Q: What does r2SCAN give for O8SiSn3 (C2/m)?
A: The elastic Debye temperature is 632.9 K.

Q: What does PBEsol give for BiGeLu (Cmcm)?
A: The elastic Debye temperature is 212.4 K.

Task: estimate the PBEsol result for GaBP2 (P3m1).
Answer: elastic Debye temperature 610.9 K

Q: What does optPBE-vdW give for Se2TeZn3 (P3m1)?
A: The elastic Debye temperature is 239.7 K.

Task: estimate the MACE-MPA-0 (machine-learned potential) result for BaIn3LaZn (P3m1).
Answer: elastic Debye temperature 185.3 K

Task: estimate the EAM (force field) result for Zr4TaAl (Amm2).
Answer: elastic Debye temperature 209.4 K

Task: estimate the PBEsol result for FIOSn2 (Cmme).
Answer: elastic Debye temperature 209.3 K and hole mass (harmonic mean over directions) 1.129 m_e

Q: What does SevenNet-l3i5+D3(BJ) (machine-learned potential) give for F5KNaORbTi (Imm2)?
A: The elastic Debye temperature is 363.6 K.

Task: estimate the PBEsol result for YNi2Zn (R-3m).
Answer: elastic Debye temperature 322.4 K

Q: What does PBEsol give for NbP2Ta (Pmm2)?
A: The elastic Debye temperature is 487.6 K.

Task: estimate the PBEsol result for Fe3Hf2Ru3Sn3Ti (Imm2).
Answer: elastic Debye temperature 418.0 K

Q: What does PBEsol give for CHf2N3Ti2 (Imm2)?
A: The elastic Debye temperature is 652.9 K.

Task: estimate the PBEsol result for GeSi3 (P-3m1).
Answer: elastic Debye temperature 518.3 K

Task: estimate the GFN1-xTB (tight binding) result for C3Ge2Si5 (I-4m2).
Answer: elastic Debye temperature 624.5 K

Q: What does MACE-MPA-0 (machine-learned potential) give for NaAlSnPbO6 (R3)?
A: The elastic Debye temperature is 465.1 K.

Q: What does PBEsol give for SeTe2Zn3 (Immm)?
A: The elastic Debye temperature is 253.0 K.

Q: What does PBEsol give for Be2HgMgTe4 (P3m1)?
A: The elastic Debye temperature is 187.2 K.

Q: What does PBEsol give for Ru3Sb2Ti2 (R3m)?
A: The elastic Debye temperature is 407.1 K.

Q: What does r2SCAN give for PtTa (P4/mmm)?
A: The elastic Debye temperature is 335.0 K.

Q: What does PBEsol give for IrLa2Mg4Pd (Amm2)?
A: The elastic Debye temperature is 252.7 K.

Task: estimate the PBEsol result for CuNbPt (P-6m2).
Answer: elastic Debye temperature 346.1 K

Task: estimate the SevenNet-0 (machine-learned potential) result for AlGaIn2Sb4 (Cm).
Answer: elastic Debye temperature 169.0 K

Task: estimate the GAM result for KNO2 (C2).
Answer: elastic Debye temperature 202.7 K

Q: What does PBEsol give for Al4NP3 (Amm2)?
A: The elastic Debye temperature is 563.5 K.